Within PBEsol, Si3C (No. 160) (under uniaxial strain of -2% in the [0001] direction) is found to have a lowest optical phonon frequency at Γ (imaginary shown as negative) of 133.7 cm-1.